Calculated properties

[DFT (PBE)] KOSeTi (space group Pmm2, no. 25), -1.5% (100) biaxial strain: net moment = 0.25 μB/atom
[SCAN] Ti2CrN3 (space group P-3m1): net moment = 0.43 μB/atom
[WC] Co6PtNi (space group P-6m2), -1% uniaxial strain along [11-20]: net moment = 1.36 μB/atom
[DFT (PBEsol)] ScFeO3 (space group R3m): net moment = 0.50 μB/atom
[PBE+D3(BJ)] S4VW (space group P-6m2, no. 187), -3% (10-10) biaxial strain: net moment = 0.10 μB/atom
[rSCAN] CrN2Ti (space group P3m1, no. 156): net moment = 0.58 μB/atom
[DFT (PBE)] CoFe2Pt (space group R3m, no. 160): net moment = 1.87 μB/atom
[DFT (r2SCAN)] CoMnNi6 (space group P4/mmm, no. 123): net moment = 1.28 μB/atom
[DFT (PBEsol)] Co4Fe (space group C2/m, no. 12): net moment = 1.78 μB/atom; vs experimental value: Fe0.2Co0.8 (alloy): saturation moment per atom 1.95 μB
[DFT (PBE)] ordered CrICl0.5Br1.5, free-standing 2D crystal, under an in-plane biaxial strain of +1%: net moment = 0.75 μB/atom
[AM05] C2GeMn6Zn (space group P4/mmm, no. 123), uniaxial strain ε = +1.5% along [001]: net moment = 0.78 μB/atom
[HSEsol] Fe2GeO6Sr (space group P4/mmm, no. 123), at a pressure of 2 GPa: net moment = 0.80 μB/atom
[LDA (VWN)] 1T-Se2V, keeping the PtSe2 lattice: net moment = 0.42 μB/atom
[DFT (PBEsol)] Fe2MnNi9 (space group Cmmm, no. 65): net moment = 1.19 μB/atom
[PBEsol+U] Cr3FeO6 (space group R3), -3% biaxial strain in the (0001) plane: net moment = 0.20 μB/atom
[DFT (PBE)] Fe2Ni (space group P-3m1, no. 164), +1% (0001) biaxial strain: net moment = 1.95 μB/atom
[DFT (PBE)] FeO6Pb2Ta (space group P4/mmm, no. 123), (100) in-plane biaxial strain of +2%, no out-of-plane cell relaxation: net moment = 0.43 μB/atom
[DFT (PBE)] VNiCd (space group Amm2): net moment = 0.00 μB/atom
[DFT (PBE)] Hf3O8V (space group Cmmm, no. 65): net moment = 0.08 μB/atom
[DFT (PBE)] Fe2PdPt (space group I4/mmm, no. 139): net moment = 1.71 μB/atom
[RPBE] Sn2HfRuO6 (space group P4/mmm): net moment = 0.17 μB/atom
[DFT (PBEsol)] MnO3Zn (space group I4/mcm, no. 140): net moment = 0.00 μB/atom
[WC] HfO8Ti2W (space group Imm2, no. 44), uniaxial strain ε = -2.4% along [010]: net moment = 0.16 μB/atom
[PBE+U] Co2EuGe4La (space group Immm, no. 71): net moment = 0.85 μB/atom